Computed values

## LaAg2Zn [R-3m], neutral Zn vacancy (V_Zn), cell size N_atoms = 32
HISS results
density of states within about 0.4 eV of the Fermi level: 0.526 states/eV per atom

## ScTaRuIr [F-43m], Hf incorporated on the Ta sublattice (Hf_Ta), substitution level 1/8
AM05 results
density of states within about 0.4 eV of the Fermi level: 0.805 states/eV per atom

## ZrTi2N3 [P-3m1], Bi incorporated on the Zr sublattice (Bi_Zr), substitution level 1/8
r2SCAN results
density of states within about 0.4 eV of the Fermi level: 0.394 states/eV per atom

## Au4GeSb3 [Pm-3m], neutral Au vacancy (V_Au) (next to 6 Sb), cell size N_atoms = 32
PBEsol results
density of states within about 0.4 eV of the Fermi level: 0.443 states/eV per atom